When a sheet of WCrO6 (on the lattice of WMoO6) is calculated with PBE+U (remark: doubtful), the ionization potential is 8.90 eV.

When a nanosheet of Cd1 Se1 is calculated with GGA-PBEsol, the ionization potential is 5.05 eV.

We ran LDA on a nanosheet of As1 B1 and found that its ionization potential is 5.10 eV.

When a sheet of SnO is calculated with RPBE, the ionization potential is 4.82 eV.

When a nanosheet of Cd1 H4 Mg1 O4 (+2% equibiaxial in-plane strain) is calculated with LDA, the ionization potential is 4.48 eV.

We ran r²SCAN on a nanosheet of S1 Se1 W1 (-0.8% equibiaxial in-plane strain) (remark: doubtful) and found that its ionization potential is 5.99 eV.

We ran HSE06 on a sheet of WMoSe4 and found that its ionization potential is 5.61 eV.

We ran LAK on a sheet of BiSbS3 (on the lattice of BiSbSe3) (remark: doubtful) and found that its ionization potential is 6.52 eV.

When a nanosheet of Br6 Mg2 Sn1 (+1.6% equibiaxial in-plane strain) is calculated with GGA-PBEsol, the ionization potential is 6.35 eV.

We ran HSE06@PBE on a nanosheet of Ge1 S1 Se1 Sn1 and found that its ionization potential is 4.80 eV.

When a nanosheet of Ba1 Sb2 Te4 (using the PbSb₂Te₄ cell parameters) is calculated with r²SCAN, the ionization potential is 5.42 eV.

When a nanosheet of Bi3 S2 Sb3 Se1 Te6 (+0.8% equibiaxial in-plane strain) is calculated with HSE06@PBE (remark: doubtful), the ionization potential is 5.19 eV.

We ran GGA-PBE on a nanosheet of Se2 Sn1 (+1% equibiaxial in-plane strain) and found that its ionization potential is 6.13 eV.

We ran GGA-PBE on a nanosheet of Bi3 Sb1 Te6 and found that its ionization potential is 5.34 eV.

When a nanosheet of F6 Sn1 Zr1 (-0.5% equibiaxial in-plane strain) is calculated with GGA-PBEsol, the ionization potential is 6.97 eV.

We ran RPBE on a nanosheet of Mo1 Te2 and found that its ionization potential is 4.80 eV.

We ran HSE06+D3(BJ) on a nanosheet of Bi2 Cd1 Se4 (using the PbBi₂Se₄ cell parameters) and found that its ionization potential is 6.21 eV.

We ran r²SCAN on a sheet of WMoS4 (-0.75% uniaxial strain in its plane, at right angles to a shortest lattice vector) and found that its ionization potential is 6.04 eV.

We ran HSE06 on a sheet of In2TeSe (+2% uniaxial strain in its plane, at right angles to a shortest lattice vector) (remark: doubtful) and found that its ionization potential is 5.78 eV.

We ran rSCAN on a nanosheet of Bi2 Sb2 Se1 Te5 (remark: doubtful) and found that its ionization potential is 5.25 eV.

We ran r2SCAN+D3(BJ) on a sheet of In3Se2S (remark: doubtful) and found that its ionization potential is 6.28 eV.

We ran HSE03 on a nanosheet of Hf1 Se2 (using the HfS₂ cell parameters) and found that its ionization potential is 5.60 eV.

We ran GGA-PBE on a nanosheet of Nb1 Re1 S6 W1 (uniaxial strain of +0.5% in the sheet plane, transverse to the shortest primitive vector) and found that its ionization potential is 5.73 eV.

When a nanosheet of Hf3 S8 Zr1 is calculated with HSE06, the ionization potential is 7.01 eV.